Computed values

monoclinic Ba5 S2 Se4 Sr1 in C2/m by LDA (remark: doubtful: it includes the strain energy of another functional's geometry) → formation energy -2.3 eV/atom